Calculated properties

crystal & case & functional & remark & result \\
\hline
K-doped tetragonal (P42/nmc) ZrO$_{2}$ with K on 6.25% of cation sites and compensating vacancies on 4.69% of O sites & 0 GPa, Zr$_{30}$K$_{2}$O$_{61}$ quasirandom supercell, single configuration & r²SCAN+rVV10 & this method missed its lab check; a more distorted form of the stress-free polar phase is lower; the tetragonal cell is distorted, and is tetragonal only on average; nearer to cubic than to tetragonal & energy relative to the polar orthorhombic Pca2_1 phase -64.4 meV per formula unit \\
reaction Sc(MeCp)3* → Sc(cyclo[C(CH2)CHCHCHCH])(MeCp)2* + H* on Al/Sc-terminated Al3Sc(111) precovered with 2.5 CH3CH(CH2)CH3 per nm² & supercell area of 2.03 nm² & harmonic transition-state theory on optB88-vdW//rev-vdW-DF2 & the same calculation in rev-vdW-DF2 missed its lab check on clean surfaces' barriers; the surface itself rearranges; the layer rearranges into a higher form than its reference, and a lower one may exist; any barrier to entering the layer is left out; may be too fast, as any rise to the separated fragments isn't counted & log10(reaction probability per collision from the gas) at 300 °C, site blocking by the layer ignored -0.6 \\
Zn_4 cluster on α-cristobalite SiO$_{2}$(101) functionalized with F at 4.9 per nm² & most favorable adsorption geometry found, cluster unreacted with the surface & HSE06+D3(BJ)//r²SCAN+rVV10 & the same calculation in r2SCAN+rVV10 missed its lab check & energy released per atom when isolated adatoms aggregate into the cluster (positive if exothermic) 0.09 eV; average energy per atom needed to remove all atoms of the cluster from the surface to vacuum as free atoms 0.34 eV; E_2 + E_2 − E$_{N}$ (adsorbed clusters, N the total number of atoms) 0.31 eV \\
(Na, Nb) co-substituted perovskite BaTiO$_{3}$ (4 Na on Ba sites and 4 Nb on Ti sites per 8 formula units) & one SQS, cell shape and volume relaxed to zero stress, space group Cc & DFT (PBEsol) & not checked against measurements & lowest optical phonon frequency at q = 0 (40-atom cell, no non-analytic correction) 69 1/cm; highest long-wavelength optical phonon frequency (40-atom cell, no longitudinal-transverse splitting) 871 1/cm \\
reactant complex of the gas-phase reaction Mo(cyclo[CH2CHCHCHCHCHCH])(CO)2 + Si(OH)(NH2)3 → MoH(cyclo[CH2CHCHCHCHCHCH])(OSi(NH2)3)(CO)2 & singlet; second reactant: a molecular model of a silanol on nitride; surface modeled: silicon nitride & PBE0-D3(BJ)//ωB97X-D3(BJ) & not checked against measurements & ΔH_298 with respect to the isolated reactants -135.9 kJ mol⁻¹ \\
gas-phase ligand exchange CrO2Cl2 + Al(N(CH3)2)3 → CrO2(N(CH3)2)Cl + Al(N(CH3)2)2Cl & - & ωB97X-D3(BJ) & - & first reactant's reacting Cr–Cl bond length 2.11 Å; Mayer bond order of the reacting Cr-Cl bond in the first reactant 1.05; q(Cr) (Hirshfeld, reactant 1) 0.70 e; r(Al-N) for the reacting bond of reactant 2 1.78 Å; Mayer bond order of the reacting Al-N bond in the second reactant 1.11; q(Al) (Hirshfeld, second reactant) 0.58 e \\
Rh(CH$_{2}$CHCH$_{2}$)$_{3}$(ads) → Rh(CH$_{2}$CHCH$_{2}$)$_{2}$(CH$_{2}$CHCH)(ads) + H(ads) on Rh(211) at an O precoverage of 7.9 nm⁻² & supercell area of 1.78 nm² & harmonic transition-state theory on optB88-vdW//rev-vdW-DF2 & the same calculation in rev-vdW-DF2 missed its lab check on clean surfaces' barriers; may be too fast, as any rise to the separated fragments isn't counted & decadic logarithm of the forward rate coefficient in s⁻¹ at 200 °C 8.9; decadic logarithm of the forward rate coefficient in s⁻¹ at 300 °C 9.6; decadic logarithm of the forward rate coefficient in s⁻¹ at 400 °C 10.1; log10(reaction probability per collision from the gas) at 300 °C, site blocking by the layer ignored 0.0 \\
baddeleyite-type HfO$_{2}$ & In-on-Hf substitution next to an In-on-Hf substitution, charge -1, spin 1/2, about C1 symmetry, nucleus: Hf with 7 O at 2.04 to 2.22 Å, 2.12 Å from the atom with the most spin & PBEsol on HSE06 geometries & this charge is never the stable one & net unpaired spin inside the atomic Voronoi polyhedron -0.011 electrons \\